Q: What does GGA-PBEsol give for YAgSSe [Cmm2]?
A: The bulk modulus is 64 GPa.

Task: estimate the rigid-ion Morse (force field) result for Li1 O4 Sc1 Zn2 [I-42m].
Answer: bulk modulus 120 GPa

Q: What does PBEsol+D3 give for Ag3SeF [R3] (remark: doubtful: it relaxed to a cell whose proportions differ from the given one's by over 8%)?
A: The bulk modulus is 79 GPa.

Task: estimate the PET-OMat-S+D3(BJ) (machine-learned potential) result for P2S [P21/m].
Answer: bulk modulus 34 GPa

Q: What does PET-OMat-S (machine-learned potential) give for Mn1 Pt5 [Cmmm]?
A: The bulk modulus is 191 GPa.

Q: What does PET-OMAD-S (machine-learned potential) give for Al2 Ga2 In3 Sb7 [I-4m2]?
A: The bulk modulus is 45 GPa.

Task: estimate the GGA-PBEsol result for Mo1 N3 Ti2 Zr6 [C2/m].
Answer: bulk modulus 153 GPa

Q: What does PET-OMAD-S (machine-learned potential) give for Ge2 La1 Si3 [Imm2]?
A: The bulk modulus is 80 GPa.

Q: What does PET-OMAD-S (machine-learned potential) give for ordered Sr0.75Ca0.25AuSb [Fmm2]?
A: The bulk modulus is 53 GPa.

Task: estimate the HISS+SOC result for Cu2 Mg1 Se1 Si1 Te3 [Cm].
Answer: bulk modulus 54 GPa

Q: What does GGA-PBEsol give for Ag2 Au1 Zr1 [Pmm2]?
A: The bulk modulus is 128 GPa.

Task: estimate the MACE-MPA-0 (machine-learned potential) result for Bi2 O6 Pb1 Ti1 [R3].
Answer: bulk modulus 64 GPa